HISS predicts that the (10-10) facet of MnTl2GeCl6 (R-3) (8.3 Å film) (remark: not the ground state; doubtful: it includes the strain energy of another functional's geometry) has a surface energy σ of 0.06 J m-2.

DFT (PBEsol) predicts that the (0001) facet of Mn-Au compound MnAu3 (P63/mmc) (7.0 Å film) (remark: not the ground state) has a surface energy σ of 1.10 J m-2.

r²SCAN+D3(BJ) gives the (100) facet of strontium gold phosphide SrAuP (I41md) (4.3 Å film) a surface energy σ of 1.06 J m-2.

DFT (PBEsol) predicts that the (100) facet of CoLaGeN (P4/nmm) (7.6 Å film) has a surface energy σ of 1.56 J m-2.

DFT (PBEsol) gives the (100) facet of lanthanum copper phosphide LaCu2P2 (I4/mmm) (11.6 Å film) a surface energy σ of 1.31 J m-2.

WC gives the (10-10) surface of Hf2Zr7 (P-62m) (22.4 Å film) (remark: doubtful: it includes the strain energy of another functional's geometry) a surface energy σ of 1.92 J m-2.

DFT (PBEsol) gives the (001) facet of Pd-Au-In compound PdAu2In6 (Immm) (20.6 Å film) a surface energy σ of 0.78 J m-2.

PET-OMat-S (machine-learned potential) gives the (311) facet of Ir-Pt compound IrPt3 (Pm-3m) (11.7 Å film) a surface energy σ of 1.92 J m-2.

vdW-DF-cx gives the (10-10) surface of MgPdGa (P-62m) (14.9 Å film) (remark: doubtful: it includes the strain energy of another functional's geometry) a surface energy σ of 1.38 J m-2.

HISS predicts that the (11-20) facet of Ca-Pt-Ga compound CaPtGa (P-6m2) (8.6 Å film) (remark: doubtful: it includes the strain energy of another functional's geometry) has a surface energy σ of 1.02 J m-2.

HSE06 hybrid DFT gives the (100) surface of V5GaAl2 (I4/mmm) (7.3 Å film) (remark: doubtful: it includes the strain energy of another functional's geometry) a surface energy σ of 2.16 J m-2.

DFT (PBEsol) gives the (100) surface of Ta2Nb (I4/mmm) (6.6 Å film) a surface energy σ of 2.94 J m-2.

HSE06 hybrid DFT gives the (100) facet of cesium rubidium palladium selenide CsRbPdSe2 (Imm2) (15.3 Å film) (remark: doubtful: it includes the strain energy of another functional's geometry) a surface energy σ of 0.58 J m-2.

PET-OMAD-S (machine-learned potential) predicts that the (001) facet of tin zinc oxide SnZnO2 (P-1) (13.3 Å film) has a surface energy σ of 0.31 J m-2.

PET-OMAD-S (machine-learned potential) gives the (10-10) facet of Hf-Cu-Zn compound HfCuZn (P-62m) (17.5 Å film) a surface energy σ of 2.19 J m-2.

SG4 predicts that the (11-20) facet of In4CdSb4S (R3m) (4.5 Å film) (remark: doubtful: it includes the strain energy of another functional's geometry) has a surface energy σ of 0.31 J m-2.